First-principles data

| compound | symmetry | case | theory | remark | total spin magnetic moment of the cell [μB] | highest spin moment of any atom [μB] |
|---|---|---|---|---|---|---|
| intermetallic Sr6PdNi | P-31c | neutral Ni-on-Pd antisite defect, 32-atom supercell | PBEsol | doubtful | 0.449 | 0.008 |